First-principles data

Formula, Symmetry, Theory, net magnetic moment μ [μB/atom]
LaFe2P2, I4/mmm, PBE, 0.00
cubic Ca₃AsH₃, No. 221, r2SCAN, 0.00